First-principles data

one Ta atom on free-standing monolayer 1H-MoSe2 with a vacancy of one Mo and three of its Se neighbours (cut from the upper face), at the transition state for passing through by r2SCAN+rVV10 => E_def(sheet) 1.40 eV
Sc adatom on a free-standing 1T-TiS₂ monolayer with a nearest-neighbour S divacancy across the layer, one vacancy in the top and one in the bottom face, at the transition state for passing through by r2SCAN+rVV10 => E_def(sheet) 2.81 eV
one phosphorus atom on suspended monolayer 1H-WS₂ with a single top-side sulfur vacancy, at the transition state for passing through by r2SCAN+rVV10 (remark: bonds of the sheet break open; new bonds form within the sheet; a lower path may be missing) => sheet distortion energy ΔE_dist 5.96 eV, net spin moment 1 μ_B
single Cs atom on freestanding monolayer 1H-WSe₂ with one W and its six coordinating Se atoms removed, at the transition state for passing through by r2SCAN+rVV10 => E_def(sheet) 0.11 eV
Ca adatom on free-standing 1L 1H-MoSe₂ with a V_Mo + 3V_Se defect complex of adjacent sites, cut from the upper face, at the transition state for passing through by r2SCAN+rVV10 (remark: the saddle is unconfirmed) => E_def(sheet) 1.53 eV
one P atom on free-standing monolayer h-BN with a single B vacancy whose 3 rim atoms are replaced by O, at the transition state for passing through by r2SCAN+rVV10 (remark: bonds of the sheet break open) => sheet distortion energy ΔE_dist 6.24 eV, net spin moment 1 μ_B